- orthorhombic YNi₃Ga₂ (Cmmm): PBEsol+DMFT theoretical band gap 0.00 eV
- tetragonal V₃Te₂ (I4/mmm): DFT (LDA) theoretical band gap 0.00 eV
- monoclinic Mg₃CdSSeTe₂ (Cm), at a pressure of 4 GPa: HSEsol theoretical band gap 2.42 eV
- rhombohedral SnZn₃Se₃Te (R3m): DFT-HSE06 (remark: doubtful) theoretical band gap 0.26 eV
- Sn3PbSi2 (Imm2), +2.4% biaxial strain in the (100) plane: DFT-HSE06 theoretical band gap 0.00 eV
- rhombohedral Tl₂Ga₂Se₃Te (R3m), (0001) plane strained biaxially by +2.4%: PBE0+SOC theoretical band gap 0.64 eV
- PbO (Pnma), at 2 GPa: DD-r²SCANH+SOC theoretical band gap 2.57 eV; vs lab value: PbO (phase not stated) at ambient pressure: band gap 1.9 eV (298 K)
- triclinic AgZnVSO₃ (P1): r²SCANh theoretical band gap 2.52 eV
- orthorhombic HfSeH₂ (Pmn2₁), uniaxial strain ε = +2% along [100]: DFT (LDA) theoretical band gap 0.00 eV
- tetragonal Ba₂InO₃Br (P4/nmm), (001) plane strained biaxially by -1%: DFT-HSE06 theoretical band gap 3.31 eV
- tetragonal V₂RhGa (P4/mmm): PBEsol+SOC theoretical band gap 0.00 eV
- LaAuIn2Si (Imm2): HISS theoretical band gap 0.00 eV